compound & symmetry & functional & remark & highest zone-center phonon [cm-1] \\
\hline
Pt3CuAl6 & P3m1 & GGA-PBEsol & without LO-TO splitting & 386 \\